First-principles data

HfWO5 [C2/m, No. 12]
functional: DFT (PBEsol)
calculated widest gap in the density of states around EF: 1.848 eV
calculated energy of the lowest unoccupied state relative to the highest occupied state: 1.848 eV